Calculated properties

SrCaCu2P2 (space group P-3m1) was studied in r²SCAN (remark: doubtful: the average over energy may be far from the value at the Fermi level itself, and can even change the other way), where its density of states within about 0.4 eV of the Fermi level equals 0.141 states/eV per atom.